First-principles data

hexagonal LiSrP [P$\bar{6}$m2], +1.2% (11$\bar{2}$0) biaxial strain / r²SCAN / energy relative to the unstrained structure 2.155 meV atom⁻¹ / average in-plane normal stress (+ tensile, − compressive) 1.242 GPa
cubic Cu$_{3}$AsS$_{4}$ [P$\bar{4}$3m], +3% (111) biaxial strain / PET-MAD-S 1.6 (machine-learned potential) / energy relative to the unstrained structure 14.93 meV atom⁻¹ / average in-plane normal stress (+ tensile, − compressive) 4.136 GPa
Al2O3 [Cmc21], +2% biaxial strain in the (001) plane / PET-OMat-S (machine-learned potential) / energy relative to the unstrained structure 8.528 meV atom⁻¹ / average in-plane normal stress (+ tensile, − compressive) 4.819 GPa
fluorite-type cobalt disilicide [Fm$\bar{3}$m], ε$_{biax}$ = +2% in the (001) plane, all other strains zero / GFN1-xTB (tight binding) / energy relative to the unstrained structure 11.87 meV atom⁻¹ / average in-plane normal stress (+ tensile, − compressive) 6.475 GPa
NaLiTa2S4 [P-3m1], -0.5% biaxial strain in the (0001) plane / mBEEF / energy relative to the unstrained structure 0.655 meV atom⁻¹ / average in-plane normal stress (+ tensile, − compressive) -1.179 GPa
tetragonal Mg$_{3}$BN$_{3}$ (magnesium boron nitride) [P4/mmm], ε$_{biax}$ = +3% in the (001) plane, all other strains zero / PBEsol / energy relative to the unstrained structure 16.12 meV atom⁻¹ / average in-plane normal stress (+ tensile, − compressive) 7.560 GPa
Ba2TiMnSe6 [P-3m1], +2.25% biaxial strain in the (0001) plane / SevenNet-l3i5 (machine-learned potential) (remark: not the ground state) / energy relative to the unstrained structure 5.206 meV atom⁻¹ / average in-plane normal stress (+ tensile, − compressive) 1.360 GPa
HfS2 [R-3m], -0.5% uniaxial strain along [0001] / LDA / energy relative to the unstrained structure 0.188 meV atom⁻¹ / uniaxial stress (tension positive) -0.195 GPa
CuAlTe2 [I-42d], +3% biaxial strain in the (100) plane, other dimensions held / r²SCAN / energy relative to the unstrained structure 17.75 meV atom⁻¹ / average in-plane normal stress (+ tensile, − compressive) 3.232 GPa
tetragonal Al$_{4}$P$_{3}$As [P$\bar{4}$m2], ε$_{biax}$ = +2% in the (001) plane, all other strains zero / MACE-MPA-0 (machine-learned potential) / energy relative to the unstrained structure 10.60 meV atom⁻¹ / average in-plane normal stress (+ tensile, − compressive) 3.848 GPa
rhombohedral Cd$_{2}$SeTe [R3m], -2% uniaxial deformation along [0001] / CHGNet 0.3.0+D3(BJ) (machine-learned potential) / energy relative to the unstrained structure 0.468 meV atom⁻¹ / uniaxial stress (tension positive) -0.186 GPa
magnesium metasilicate ilmenite, +1.5% uniaxial deformation along [0001] / rigid-ion Morse (force field) / energy relative to the unstrained structure 2.098 meV atom⁻¹ / uniaxial stress (tension positive) 4.822 GPa
Cd4SSeTe2 [No. 111], +4.5% shear strain between [001] and [100] / Stillinger-Weber (force field) / energy relative to the unstrained structure 5.770 meV atom⁻¹ / shearing stress 1.371 GPa
tetragonal ZnSnP$_{2}$ (zinc tin phosphide) [P$\bar{4}$m2], +2% (001) biaxial strain / MS2 / energy relative to the unstrained structure 5.383 meV atom⁻¹ / average in-plane normal stress (+ tensile, − compressive) 2.193 GPa
orthorhombic Mg$_{2}$ZnCdPt$_{2}$O$_{8}$ [Imm2], +1% uniaxial deformation along [010] / r²SCAN / energy relative to the unstrained structure 0.814 meV atom⁻¹ / uniaxial stress (tension positive) 2.270 GPa
rhombohedral InGa$_{4}$P$_{2}$As$_{3}$ [R3m], -1.2% (0001) biaxial strain / MACE-MPA-0 (machine-learned potential) / energy relative to the unstrained structure 3.141 meV atom⁻¹ / average in-plane normal stress (+ tensile, − compressive) -1.805 GPa
tetragonal Ag$_{2}$Cu$_{2}$TiTe$_{4}$ [I$\bar{4}$2m], ε$_{biax}$ = +1.5% in the (001) plane, all other strains zero / PBEsol / energy relative to the unstrained structure 3.856 meV atom⁻¹ / average in-plane normal stress (+ tensile, − compressive) 1.561 GPa
rhombohedral Bi$_{2}$S$_{3}$ (bismuth trisulfide) [R$\bar{3}$c], -0.8% uniaxial deformation along [0001] / SevenNet-0 (machine-learned potential) / energy relative to the unstrained structure 0.127 meV atom⁻¹ / uniaxial stress (tension positive) -0.176 GPa
rutile germanium oxide [P4$_{2}$/mnm], [001], [110] shear strain component = +4.5% / rigid-ion Morse (force field) / energy relative to the unstrained structure 10.08 meV atom⁻¹ / shearing stress 7.652 GPa
spinel zinc gallate [Fd$\bar{3}$m], uniaxially strained by -1.5% along [111], zero transverse strain / GFN1-xTB (tight binding) / energy relative to the unstrained structure 1.323 meV atom⁻¹ / uniaxial stress (tension positive) -2.458 GPa
CuZn2GaTe4 [I-42m], +1.6% biaxial strain in the (100) plane / r²SCAN / energy relative to the unstrained structure 3.110 meV atom⁻¹ / average in-plane normal stress (+ tensile, − compressive) 1.091 GPa
tetragonal ScGaAlN$_{3}$ [I4mm], ε$_{biax}$ = +4.5% in the (110) plane, all other strains zero / PBEsol / energy relative to the unstrained structure 53.92 meV atom⁻¹ / average in-plane normal stress (+ tensile, − compressive) 17.22 GPa
rhombohedral potassium niobium oxide, ε$_{biax}$ = +1% in the (10$\bar{1}$0) plane, all other strains zero / r²SCAN / energy relative to the unstrained structure 1.919 meV atom⁻¹ / average in-plane normal stress (+ tensile, − compressive) 2.727 GPa
orthorhombic Al$_{3}$BP$_{3}$As [Pmm2], ε$_{biax}$ = +1.5% in the (001) plane, all other strains zero / GFN1-xTB (tight binding) / energy relative to the unstrained structure 4.584 meV atom⁻¹ / average in-plane normal stress (+ tensile, − compressive) 2.471 GPa
wurtzite zinc(II) sulfide [P6$_{3}$mc], uniaxially strained by -4.5% along [1$\bar{1}$00], zero transverse strain / WC / energy relative to the unstrained structure 16.61 meV atom⁻¹ / uniaxial stress (tension positive) -6.060 GPa
rhombohedral RhAl$_{3}$S$_{6}$ [R$\bar{3}$], +1.6% uniaxial deformation along [0001] / r²SCAN / energy relative to the unstrained structure 1.581 meV atom⁻¹ / uniaxial stress (tension positive) 1.833 GPa
N [P63/mmc], +3% uniaxial strain along [11-20] / BEEF-vdW / energy relative to the unstrained structure 0.476 meV atom⁻¹ / uniaxial stress (tension positive) 0.103 GPa
orthorhombic In$_{3}$AlP$_{3}$As [Amm2], -1.2% (010) biaxial strain / PBEsol / energy relative to the unstrained structure 2.959 meV atom⁻¹ / average in-plane normal stress (+ tensile, − compressive) -1.609 GPa
rhombohedral CuInAl$_{3}$GaO$_{8}$ [R3m], -1.5% (0001) biaxial strain / r²SCAN / energy relative to the unstrained structure 4.982 meV atom⁻¹ / average in-plane normal stress (+ tensile, − compressive) -5.373 GPa
cubic Na$_{2}$PdH$_{6}$ [Fm$\bar{3}$m], uniaxially strained by +3% along [001], zero transverse strain / PBEsol / energy relative to the unstrained structure 1.205 meV atom⁻¹ / uniaxial stress (tension positive) 1.214 GPa
rhombohedral PtNi [R$\bar{3}$m], -0.5% (11$\bar{2}$0) biaxial strain / SevenNet-l3i5 (machine-learned potential) / energy relative to the unstrained structure 0.726 meV atom⁻¹ / average in-plane normal stress (+ tensile, − compressive) -1.725 GPa
wurtzite InP [P63mc], -1.6% uniaxial strain along [11-20] / Vashishta (force field) / energy relative to the unstrained structure 1.688 meV atom⁻¹ / uniaxial stress (tension positive) -1.298 GPa